Calculated properties

Task: estimate the DD-RSH-CAM result for a P_{N} center in hexagonal boron nitride.
Answer: highest stable charge 1 e and lowest stable charge -2 e

Task: estimate the DD-RSH-CAM result for a Mo_{Hf} center in hafnium silicate (space group I4₁/amd) (remark: a further charge may be stable).
Answer: highest stable charge 2 e

Q: What does r²SCAN with HSE06 band edges give for a Mn_{Ga} center in beta-gallium oxide (space group C2/m) (4i Wyckoff site, 6 O neighbours, mean distance 2.00 Å) (remark: this method missed its lab check)?
A: The highest stable charge is 1 e and the lowest stable charge is -1 e.

Q: What does r²SCAN with HSE06 band edges give for a P_{N} center in sinoite (disilicon dinitride oxide) (remark: a further charge may be stable)?
A: The highest stable charge is 1 e and the lowest stable charge is -2 e.

Task: estimate the r²SCAN with HSE06 band edges result for a B_{Si} center in α-silicon nitride (6c Wyckoff site, 4 N neighbors, mean distance 1.73 Å) (remark: this method missed its lab check).
Answer: highest stable charge 1 e and lowest stable charge -1 e

Q: What does r²SCAN with HSE06 band edges give for Cd on Ge's site in diamond-cubic Ge (space group Fd-3m) (remark: a further charge may be stable; this method missed its lab check)?
A: The highest stable charge is 0.00 e and the lowest stable charge is -2 e.

Task: estimate the r²SCAN+rVV10 with HSE06 band edges result for interstitial Si in ZnTe (space group F-43m) (remark: a lower state may be missing; a further charge may be stable).
Answer: highest stable charge 2 e and lowest stable charge -2 e

Task: estimate the hybrid DFT (HSE06) result for a Pᵢ center in 1T-hafnium disulfide (remark: a lower state may be missing; the guest may have taken a host atom's site; a further charge may be stable; this method missed its lab check).
Answer: highest stable charge 3 e

Q: What does hybrid DFT (HSE06) give for a Cd_{C} center in diamond (carbon)?
A: The highest stable charge is 1 e and the lowest stable charge is -2 e.

Q: What does r²SCAN with HSE06 band edges give for an Al_{Ti} center in ordered PbZr₀.₅Ti₀.₅O₃ (space group R3m) (remark: a further charge may be stable; this method missed its lab check)?
A: The highest stable charge is 0.00 e and the lowest stable charge is -1 e.

Task: estimate the hybrid DFT (HSE06) result for a Sn_{Al} center in Al₇BN₈ (space group Cm) (ordered compound, not a random alloy, Wyckoff site 4b, 4 × N at d_avg = 1.90 Å) (remark: this method missed its lab check).
Answer: highest stable charge 1 e and lowest stable charge -1 e

Q: What does hybrid DFT (HSE06) give for an Ir_{Ti} center in rutile (titanium dioxide)?
A: The highest stable charge is 3 e and the lowest stable charge is -1 e.